Calculated properties

* monoclinic InAl5N3As3 (Cm): r2SCAN formation energy per atom -0.59 eV per atom
* ScSnTe (P4/nmm): LDA (remark: without LO-TO splitting) highest-frequency Γ mode without LO–TO splitting 205 1/cm
* hexagonal InGaO3 (P63/mmc), P substituting for Ga, 16.7% P: optPBE-vdW computed max. energy gap near EF 0.906 eV, computed highest occupied to lowest unoccupied eigenvalue gap 0.000 eV [experiment: undoped InGaO3 (β-Ga2O3 type, C2/m): band gap 3.3 eV (approximate)]
* tetragonal HfNb2Al2 (P4/mbm), mercury atom occupying an aluminum lattice site (Hg_Al), 1 in 12: r2SCAN electronic density of states near the Fermi level (within about 0.4 eV) 0.666 states/eV per atom
* rhombohedral In2CoNiSb2(11-20) (R3m), 6.5 Å film: PBEsol surface energy 0.90 J/m²
* rhombohedral LaFeAl2O6 (R3), neutral vacant aluminum site (Va_Al) (site 1 of 2), 40-atom cell, from the pure elements: PBEsol (remark: not the ground state) energy of formation 7.76 eV
* orthorhombic ordered In0.8Al0.2As0.2Sb0.8 (Imm2): SevenNet-0+D3(BJ) (machine-learned potential) elastic Debye temperature θD 157.8 K
* rhombohedral Ti2V11 (R-3m), neutral vacant vanadium site (Va_V) (6-fold site), 52-atom cell, V-rich: r2SCAN energy of formation 0.76 eV